Computed values

At the DFT (PBEsol) level, the (100) face of monoclinic In₃Rh₂La₂ in C2/m (slab thickness = 9.4 Å) shows a surface energy per unit area of 1.05 J m⁻².
At the HSE12 level, the (110) face of tetragonal Bi₂AlGa in I4̄2d (slab thickness = 9.0 Å) shows an ionization energy of 4.55 eV.
At the DFT (r2SCAN) level, the (010) face of orthorhombic BeRbCl₃ in Cmc2₁ (slab thickness = 6.9 Å) shows a CBM depth below vacuum of 0.91 eV.
At the DFT (PBEsol) level, tetragonal TiWO₄ in I4₁md shows a formation energy of -2.50 eV atom⁻¹.